When P_Cu at the (111) extrinsic stacking fault in cubic Cu (copper) (Fm-3m) is calculated with r²SCAN (remark: this method missed its lab check), the change in the fault energy per 1% of sites (estimated for a dilute random solution) is -13.9 mJ/m².